Computed values

1. α-Al2O3, aluminum-site copper (Cu_Al), charge 0, spin 1, about C3 symmetry, nucleus: Al with 6 O at 1.84 to 1.98 Å, 3.24 Å from the atom with the most spin, mean of 3 alike: PBEsol on HSE06 geometries quadrupole coupling constant C_Q(²⁷Al) 2.06 MHz, atomic spin population (Voronoi partitioning) 0.001 electrons
2. gas-phase reaction SiCl3(hfac) → SiCl3 + hfac, hfac: hexafluoroacetylacetonato: a collision-limit estimate on PBE0-D3(BJ) (remark: not checked against measurements) log10(k∞,max/s⁻¹) at 200 °C -22.0, log10(k∞,max/s⁻¹) at 300 °C -14.5, log10(k∞,max/s⁻¹) at 400 °C -9.3
3. YPtGe (Pnma), r2SCAN structure, axes b < a < c: r2SCAN + Boltzmann transport with a constant mean free path (remark: not checked against measurements) transverse ordinary magnetoresistance Δρ/ρ_0 (three-axis mean, B × mean free path = 100 T·nm) 2.3 %, transverse ordinary magnetoresistance Δρ/ρ_0 (three-axis mean, B × mean free path = 1000 T·nm) 50 %, orbital Δρ/ρ (B ∥ I, three-axis average, Bℓ = 100 T nm) 1.3 %, orbital Δρ/ρ (B ∥ I, three-axis average, Bℓ = 1000 T nm) 24 %
4. low-density amorphous InGaZnO4 (mass density 5.24 g/cm³) containing an H_i defect, averaged over sites: HISS (remark: a learned potential made the glass; not checked against measurements; in r2SCAN it would probably ionise first at some sites) ΔE‡ of the lowest-barrier H hop among metals, defect charge -1 0.78 eV
5. β-Si3N4 (P63/m), Zr on Si's site, charge -1, spin 1/2, about Cs symmetry, nucleus: Si with 4 N at 1.66 to 1.77 Å, 2.94 Å from the atom with the most spin: HSE06 (remark: the isotropic part lacks core polarization) weakest principal silicon-29 hyperfine coupling -23.2 MHz, intermediate-magnitude principal value of the ²⁹Si hyperfine tensor -23.7 MHz, largest-magnitude principal value of the ²⁹Si hyperfine tensor -25.8 MHz
6. antiferrodistortive SrTiO3, titanium-site aluminum (Al_Ti), charge +1, spin 1, about C1 symmetry, nucleus: O with 1 Al at 1.87 Å, 1 Ti at 2.04 Å and 4 Sr at 2.76 to 2.81 Å, 2.58 Å from the atom with the most spin: PBEsol on HSE06 geometries (remark: some of the distortion may be the host's own) ¹⁷O hyperfine coupling (A_xx + A_yy + A_zz)/3 -8.41 MHz, oxygen-17 anisotropic hyperfine constant b, defined by A∥ = a + 2b 10.1 MHz, C_Q(¹⁷O) -0.90 MHz, atomic spin population (Voronoi partitioning) 0.259 electrons
7. reaction SiFClI(g) → SiClI(g) + F(g): ωB97M-V//ωB97X-D3(BJ) (remark: not checked against measurements) D_0 4.55 eV
8. initially bare Al(110), after adsorbing 17.8 Cl per nm², 0.90 nm² cell: rev-vdW-DF2//r2SCAN+rVV10 (remark: a rebuilt layer, which a real surface needn't reach; r2SCAN+rVV10 missed its lab check on level shifts) WF 5.96 eV, ΔΦ relative to the unmodified surface 1.70 eV
9. bare C54-TiSi2(001), etch step SF6(g) → 3 F (each on 1 Ti) + SF3 (on 1 Si) (SF6 breaking its S-F bond), 1.57 nm² slab cell: r2SCAN+rVV10 (remark: the surface is metastable, as it has a lower form) zero-point energy correction to the reaction energy, from separated reactants to product -0.16 eV
10. interstitial Mo atom in fluorinated silicate glass (SiOF) containing 7% F, charge state +2, averaged over the lowest-energy site in each cell: r²SCAN (remark: the glass is a bond-switching model) Bader partial charge of molybdenum 1.54 e, net spin moment 4 μB
11. Si•(O₂Si) dangling bond near the Si(110)/SiO2 boundary, 1.4 Å into the amorphous SiO2 from interface 1, total charge 0, reaction: Si• + HF → Si-F + H: RPBE (remark: one path at one site in one model; the released atom ends up bonded, not free; not checked against measurements) reaction energy, ΔE -1.08 eV
12. the reaction Hf(N(CH3)2)4(NH)* → Hf(N(CH3)2)4* + NH* on Hf/N-terminated HfN(100): harmonic transition-state theory on optB88-vdW//rev-vdW-DF2 (remark: the same calculation in rev-vdW-DF2 missed its lab check on barriers; the program warned about an electronic state) log10 of the rate constant of the forward reaction in s⁻¹ at 200 °C -7.5, log10 of the rate constant of the forward reaction in s⁻¹ at 300 °C -3.8, log10 of the rate constant of the forward reaction in s⁻¹ at 400 °C -1.3, base-10 logarithm of the per-site reverse rate constant in s⁻¹ at 300 °C and unit coverages 10.8
13. gas-phase reaction SiH2F2 → SiF2 + H2: transition-state theory on PBE0-D3(BJ) with Lindemann falloff (remark: the same calculation in ωB97M-V missed its lab check on main-group rates) log10 of the first-order rate constant in s⁻¹ at 300 °C under 100 Pa of N2 -17.9
14. Mo (Im-3m), Mn on Mo's site at the 1/2⟨111⟩ 71° mixed dislocation, Burgers vector 1/2⟨111⟩, line along ⟨111⟩, glide plane (110), one defect per 8.1 Å of line: RPBE on PBEsol geometries (remark: the same calculation in r2SCAN missed its lab check in other metals) dislocation binding energy E_b (E_b > 0 means attraction) 0.78 eV
15. monoclinic Ga2O3, gallium-site phosphorus (P_Ga), lowest-energy structure taken separately for each charge: HSE06 (remark: not checked against measurements) ΔV_rel (q = +2, E_F = E_V) -2.0 Å^3, charge-state +2 relaxation volume, Fermi level pinned to the conduction band edge 12.8 Å^3, strain derivative of the defect formation energy, dE_f/dε, for biaxial tension in the (001) plane, q = +2, E_F at the VBM 21 meV/%, first derivative of the defect formation energy with respect to tensile strain, [100] uniaxial stress, q = +2, Fermi level pinned at the top of the valence band -23 meV/%
16. a single Cu adatom at a close-packed step of Cu(100): transition-state theory on r2SCAN+rVV10 (remark: this method missed its lab check on barriers; the prefactor is assumed, and may be tenfold off) k_ex,down per path (T = 25 °C) 190 s⁻¹, k_ex,down per path (T = 100 °C) 23000 s⁻¹, k_ex,down per path (T = 250 °C) 5.1e+06 s⁻¹, k_ex,down per path (T = 400 °C) 1e+08 s⁻¹
17. C on S's site in free-standing monolayer WS2 (2H) under 2% biaxial tension: HSE06 (remark: such sites, shapes and spins missed their lab check) M_tot (spin only, q = 0) 0.0 μB, shortest C–W bond length, charge state 0 2.03 angstrom, C Bader charge, charge state 0 -1.03 e, M_tot (spin only, q = -1) 1 μB, shortest C–W bond length, charge state -1 2.06 angstrom, C Bader charge, charge state -1 -1.09 e
18. AlH(N(CH3)2)2(ads) on RhAl(110) with Al/Rh surface termination: detailed balance with unit sticking on optB88-vdW//rev-vdW-DF2 (remark: the same calculation in rev-vdW-DF2 missed its lab check on binding energies) lg(k_des/s⁻¹) at T = 200 °C -15.3, lg(k_des/s⁻¹) at T = 300 °C -9.3, lg(k_des/s⁻¹) at T = 400 °C -5.1
19. TiN(100) (clean surface), reaction NMe3 → C3H8N* + H* (by C-H scission, with the H going to the surface's N; NMe3 = trimethylamine), in-plane cell area 1.16 nm²: r2SCAN+rVV10 (remark: not checked against measurements) adsorbed-product state energy with respect to the isolated reactants 0.30 eV
20. GeCl4 on a clean germanium (100) surface, p(2×2) reconstruction with asymmetric (buckled) dimers, 0.78 intact molecules per nm²: r2SCAN+rVV10 (remark: this method missed its lab check; at best metastable, as a reacted form is lower in r2SCAN+rVV10) electronic adsorption energy ΔE_ads, exothermic negative -0.47 eV
21. regular zinc-oxygen bond near the interface of amorphous HfO2 on amorphous InGaZnO4, 0.4 Å into the amorphous HfO2 from interface 1, total charge 0, reaction: Zn-O + H2 → Zn-H + H-O: RPBE (remark: one path at one site in one model; the reactants have a lower arrangement; not checked against measurements) E_IS − E(site⁰) − E(H2, gas) 1.92 eV
22. surface reaction Ru(CH2CHCHCH2)(CO)2_ads → Ru(CO)2_ads + CH2CHCHCH2_ads over Ru(0001): rev-vdW-DF2 (remark: this method missed its lab check; the saddle has no imaginary mode on a rigid slab) forward activation barrier from the adsorbed reactant 0.30 eV
23. SiO2(0001) (α-quartz, 9.7 geminal SiOH/nm²), etch step (*O)2SiF2 + MeOH(g) → (*O)SiF2(OCH3) + *OH (MeOH breaking the Si-O back bond), A_cell = 1.44 nm²: HSE06-D3(BJ)//r2SCAN+rVV10 calculated electronic gap of the starting thin slab model, counting surface states 7.41 eV, highest occupied level of the slab relative to the vacuum level before reaction -9.10 eV, lowest unoccupied level of the slab relative to the vacuum level before reaction -1.69 eV, calculated thin-slab bandgap (transition state, surface states included) 7.49 eV, calculated bandgap of the thin slab with surface states in the adsorbed-product configuration 7.48 eV
24. polar orthorhombic (Pca21) HfO2 with Zr on 75% of the cation sites, with the dopants filling adjacent cation planes in turn, normal to the polar phase's b axis, stress-free, Zr24Hf8O64 cell, uniform polarization reversal with oxygen crossing the cation planes, through Pbcm: PBEsol (remark: not checked against measurements) activation barrier for ferroelectric switching 143.8 meV per formula unit, total energy change on polarization reversal with the dopant configuration frozen -0.1 meV per formula unit, spontaneous polarization P_s (half the switched charge along c) 66.6 μC cm⁻²